First-principles data

isolated W adatom on W-doped Ta(110) (25% substitution in the first layer)
functional: r2SCAN+rVV10
remark: the added element's arrangement is assumed
nearest-neighbour distance to W at the preferred adsorption site: 2.41 angstrom
vertical adatom height in the most favourable adsorption site, referenced to the clean surface's outermost atom: 1.65 angstrom
Bader charge at the most stable site: -0.55 e
abs(m_s) of the adatom from Hirshfeld partitioning, lowest-energy adsorption site: 0.00 Bohr magnetons

ordered Hf0.5Zr0.5O2 [No. 2], interstitial Cr, an ordered alloy, with the pure elements as reservoirs
functional: r2SCAN with HSE06 band edges
remark: a lower state may be missing; not checked against measurements
defect formation enthalpy with the Fermi energy at midgap: 0.99 eV
most stable charge state with the Fermi level at midgap: 2 e

diamond cubic Si [Fd-3m], Pt on Si's site next to interstitial F, net spin 1 μB at charge 0 and 0 μB at charge -1, in a metastable form at charge -1
functional: DD-r2SCAN
remark: such values missed their lab check
emission bandwidth at 0 K for hole capture by a center of charge -1: 0.12 eV

SiH3CH3 adsorbed on Si-terminated Mo3Si(110) precovered with 11.1 C per nm², 1.35 nm² cell
functional: optB88-vdW//rev-vdW-DF2
remark: the layer has a lower arrangement that the search missed; may include a further rebuilding of the surface; a rough estimate, and no saddle
barrier to passage of the molecule through the surface layer, measured from the gas phase: 0.13 eV

amorphous SiO2 surface carrying 4.1 × 10¹⁴ OH/cm², band of the Si-O stretch of OH bonded to Si (mixed with the motion of the slab's own bonds; the higher in wavenumber of 2 such; 4 modes per cell) at the reacting site before the step O-H* + O-MoOCl3* → (O)2MoOCl2* + HCl (earlier: MoOCl4 binds at O-H and loses Cl as HCl), 1.5 nm² cell
functional: PBEsol
remark: one small patch, and a learned potential made the glass
mean bond distance of the stretching bonds: 1.608 angstrom

ZrSi2 [No. 63], F bound to the Zr vacancy, F next to 1 Si, host Si displaced off the lattice sites
functional: r²SCAN
d_min(F-Si): 1.68 angstrom
off-centre distance of fluorine from the closest ideal zirconium site (vacated): 0.10 angstrom
off-centre distance of F from the nearest Si vacancy site: 2.7 angstrom

Ge(111) with a monolayer of H (one on each outermost Ge atom), etch step (*Ge)3Ge(CH3) + H2O(g) → (*Ge)2Ge(CH3)(OH) + *GeH (H2O breaking the Ge-Ge back bond), 1.25 nm² cell
functional: transition-state theory on r2SCAN+rVV10
remark: this method missed its lab check on barriers
base-10 logarithm of the reaction rate in s⁻¹ per unoccupied site, starting from the gaseous reactant at 1 Torr and 25 °C: -30.0
base-10 logarithm of the reaction rate in s⁻¹ per unoccupied site, starting from the gaseous reactant at 1 Torr and 250 °C: -16.4
base-10 logarithm of the reaction rate in s⁻¹ per unoccupied site, starting from the gaseous reactant at 1 Torr and 600 °C: -9.1
log₁₀ of the surface reaction rate constant k (s⁻¹) from the adsorbed state at 25 °C: -24.3

zinc-blende Si0.5Ge0.5 [No. 216], Au-on-Si substitution, an ordered alloy, charge 0, spin 1/2, about Cs symmetry, nucleus: Ge with 3 Si at 2.35 to 2.43 Å and 1 Au at 2.47 Å, 3.9 Å from the atom with the most spin
functional: r2SCAN on HSE06 geometries
remark: not the lowest state that a search found; the ground state is unsure; sensitive to the k-mesh
Voronoi atomic spin population ρ: -0.069 electrons

SiH3(NiPr2) on unpassivated GaN(10-10), coverage 1.01 per nm², reacted: split into SiC6H16N (on Ga and N) and H (on Ga), 1 Si-H bond opened
functional: r2SCAN+rVV10
remark: not checked against measurements; other products may be lower
energy change on reactive adsorption of the gas-phase molecule (negative if exothermic): -3.29 eV

bare MgO(100) surface, surface Mg atom (bonded to 5 O, and to N of the adsorbate; 0.1 Å above the adsorbate-free surface's top heavy atom) beside intact adsorbed SiH3(NMe2), coverage 0.71 per nm²
functional: PBEsol ΔSCF on r2SCAN+rVV10 geometries
remark: its lab check passed, but had no case like this
Mg 2p3/2 CLS relative to the substrate component: 0.61 eV

two-layer SnSSe on SnSe2 heterostructure in the AbC BaC stacking, with Se-Sn-S sequence from the bottom in the top layer, sites lettered from the bottom, anions in capitals, strained to a common lattice
functional: r2SCAN+rVV10
remark: not checked against measurements
VBM with respect to the top-side vacuum level (at 0.24 of the way from Γ to M): -6.535 eV
wavefunction weight on layer 1 from the bottom at the valence band edge E_v: 96 %
wavefunction weight on layer 2 from the bottom at the valence band edge E_v: 4 %
vacuum-aligned CBM at M (top-side vacuum reference): -5.591 eV
proportion of the conduction-band-edge state localised in layer 1 from the bottom: 66 %
proportion of the conduction-band-edge state localised in layer 2 from the bottom: 34 %

Ti2CN [No. 141], vacancy-mediated Ge diffusion on the Ti sublattice, an ordered alloy
functional: RPBE on r2SCAN geometries
remark: the same calculation in r2SCAN missed its lab check
activation energy of diffusion at a fixed vacancy concentration: 3.36 eV